Simulation summary

1. Mg3TeO6 in R-3: r²SCAN G 77 GPa, Young's modulus E 194 GPa
2. BaPt4GaGe in Cmmm, (110) face: r2SCAN+rVV10 work function φ 2.56 eV
3. Mg4TiN4 in Cmcm: DD-r2SCANH theoretical band gap E_g 3.82 eV
4. CaPtCu in Pnma, (210) face: r2SCAN+rVV10 work function φ 3.61 eV